InBiO₂, film with its surfaces parallel to the (101̄0) planes, about 9 Å thick, orientation given in the ordered crystal's axes, with gold in place of the outermost bismuth by PBEsol -> calculated band gap 0.00 eV
V3Cr2Ru (P4/mmm), (110) surface, 6.2 Å film by HSE06 -> density of states within about 0.2 eV of the Fermi level 0.700 states/eV per atom
Rb₂PdH₂ (I4/mmm, #139), (001) surface plane, 6.3 Å thin film by HISS -> calculated smallest direct gap 2.236 eV
Mg₂CdN₂ (I4/mmm, #139), (110) surface plane, 6.6 Å thin film by r2SCAN -> electron affinity 3.53 eV
V₄WRu (Cmmm, #65), (100) surface plane, 4.2 Å thin film by HSE06 -> calculated band gap 0.00 eV
β-Y2Si2O7 (C2/m), Ca substituting for Y, 1 in 6 by BLYP -> calculated widest gap near the Fermi level 4.957 eV, calculated gap between filled and empty levels 0.000 eV
Rb₃OI (P6₃/mmc, #194) by HSE06 -> lattice constant a 7.921 Å, lattice constant c 7.038 Å, density 3.468 g/cm³, mean distance to the nearest neighbour 2.937 Å, shortest distance between two atoms 2.679 Å
RbCaCl₃ (P4/mbm, #127), (101) surface plane, 4.4 Å thin film by r2SCAN -> electron affinity 1.21 eV
Na₅NpO₆ (C2/m, #12), Mg-for-Na substitution (site 3 of 3), substitution level 1/15 by HSE06 (remark: doubtful: the run may have ended in a false, metastable or unconverged electronic or spin state) -> calculated widest gap near the Fermi level 2.183 eV, calculated gap between filled and empty levels 2.183 eV, largest spin moment on one atom 0.666 μB
Sc4As3Te (Cmmm) by r2SCAN+D3(BJ)-ATM+SOC -> density of states within about 0.4 eV of the Fermi level 0.292 states/eV per atom
BaGa2B2O7 (Cmcm), neutral Ga vacancy, 24-atom cell by BLYP -> net spin moment of the cell 3 μB, largest spin moment on one atom 0.739 μB
Sc₂BiS (R3̄m, #166), (112̄0) surface plane, 3.8 Å thin film by r2SCAN -> work function 3.63 eV